First-principles data

1. α-cristobalite SiO2(101) slab with 4.9 single Si–OH groups per square nanometer of surface, reaction O-BEt2* + NH3 → O-BEt(NH2)* + C2H6 (co-reactant's ligand exchange; following O-H* + BEt3 → O-BEt2* + C2H6; the grafted B is bonded to one O of the surface), A_cell = 1.63 nm²: transition-state theory on HSE06-D3(BJ)//r²SCAN+rVV10 (remark: r2SCAN+rVV10 missed its lab check on barriers) log_10 k(300 °C) for barrier crossing by the adsorbed reactant (k in s⁻¹) -0.5, log_10 k(400 °C) for barrier crossing by the adsorbed reactant (k in s⁻¹) 1.3